Simulation summary

Ca1 O6 Pb1 Ti2 in Amm2 by r²SCAN+rVV10 -> pressure coefficient of the mean refractive index 28.87 10⁻³ per GPa, maximum stress-optic coefficient 7.6 per TPa, highest AO figure of merit for longitudinal acoustic waves 31.92 10⁻¹⁵ s³/kg, Brillouin figure (n⁷p²/ρv)_max 818.5 10⁻⁹ m² s/kg
Li1 Pb2 Rb1 Te3 in R3m by r²SCAN, of the electrons alone, at long wavelengths -> real part of the refractive index 3.044, birefringence Δn 0.737
Li3 P1 S4 in I-43m by DFT (r2SCAN) -> total magnetic moment per atom 0.00 μ_B/atom
Ag3 O4 P1 in P-43n by hybrid DFT (HSE06) -> calculated minimum vertical gap between the valence and conduction bands 1.91 eV
Ho2 In1 Tc1 in Fm-3m by a learned potential, quasi-harmonic to first order, on a structure that the potential relaxed and DFT didn't -> linear thermal expansion coefficient α_c at 300 K calculated with a machine learning interatomic potential 10.0 ppm/K
tetragonal PbBi2Ta2O9 by DFT (r2SCAN) -> energy separation to the next band at the valence band maximum 0.59 eV, minimum energy separation to the next conduction band for states near the CBM 0.08 eV, minimum splitting between the top two valence bands near the VBM 0.51 eV
K2 O3 Sn2 in I2_13 by DFT (r2SCAN) -> hole effective mass in the heaviest direction 0.27 m₀, energy separation to the next band at the valence band maximum 2.23 eV, minimum energy separation to the next conduction band for states near the CBM 0.00 eV, minimum splitting between the top two valence bands near the VBM 2.08 eV, heavier-carrier mean m* 0.95 m₀
Al1 F4 Li1 in I-4 by r²SCAN+rVV10 -> ε_s 2.4
LiHgB3O6 in P21/c by hybrid DFT (HSE06) -> ε_s 4.9
ramsdellite TiO2 in Pnma by r²SCAN+rVV10 -> D_calc 3.98 g/cm^3, energy above the lowest-energy combination of other phases 63 meV/atom, E_coh per atom 6.86 eV per atom; vs observed: density = 3.87 g/cm³ (TiO2-R (ramsdellite)); TiO2 (phase not stated): cohesive energy = 458 kcal/mol, or 6.62 eV per atom (experimental atomization energy)
ferroelectric LiNbO3 in R3c by DFT (r2SCAN) -> ε_s 34.3; vs observed: static permittivity = 28 (single crystal, 298 K, component along modulating field)
TiBF in Cmcm by r²SCAN+rVV10 -> D_calc 3.94 g/cm^3, E_coh per atom 5.93 eV per atom, electronic density of states at the Fermi level N(E_F) 0.358 per eV per atom
InO in Fm-3m by DFT (r2SCAN) -> D_calc 6.74 g/cm^3, E_coh per atom 3.99 eV per atom
BaTeO3 in P21/m by DFT (r2SCAN) -> enthalpy of formation -2.10 eV per atom
Lu1 Mg1 Pd2 in P4/mmm, wavelength: 633, thickness: 10 by PBEsol, from the optical spectrum -> Drude plasma frequency 6.17 eV
Al1 Y2 in Pnma by DFT (r2SCAN) -> enthalpy of formation -0.34 eV per atom
Pt1 S2 Tl2 in Cmce by r²SCAN+rVV10 -> D_calc 9.52 g/cm^3, E_coh per atom 3.86 eV per atom, electronic density of states at the Fermi level N(E_F) 0.031 per eV per atom
Ba2 O6 Pb1 Sn1 in Fm-3m by DFT (r2SCAN) -> enthalpy of formation -2.18 eV per atom
B1 Sc2 in R-3m by DFT-LDA -> enthalpy of formation -0.44 eV per atom
ilmenite-type CaPbO3 in R-3 by hybrid DFT (HSE06) -> enthalpy of formation -1.75 eV per atom
K1 Nb1 Te2 in P6_3/mmc by DFT (PBEsol) -> D_calc 5.91 g/cm^3
HfHCl in R-3m by r²SCAN+rVV10, for the best-conducting or the mean polarisation (remark: above a zero of ε1 at 2.09 eV that is too damped to count) -> first plasmon energy E_p (best-conducting or mean polarisation) 4.59 eV
SiCN in Pbcn by r²SCAN+rVV10 -> total magnetic moment per atom 0.00 μ_B/atom
AgBaLuSe3 in Cmcm by GW (G₀W₀@r²SCAN) -> calculated E_g 2.47 eV